First-principles data

When 51R-SiC (space group R3m) (+0.75% uniaxial strain along [0001]) is calculated with DFT (PBEsol), the energy relative to the unstrained cell is 0.957 meV/atom and the uniaxial stress, positive in tension is 3.952 GPa.